SevenNet-l3i5 (machine-learned potential) gives a neutral V_Sn center in rhombohedral BrInPSn (space group R3m, rhombohedral) (28 atoms per supercell, pure elements as reference) an E_form of 0.31 eV.